First-principles data

r²SCAN+rVV10 gives K3Bi3USe8 (R-3m) a mean electron mass of 9.50 m_e.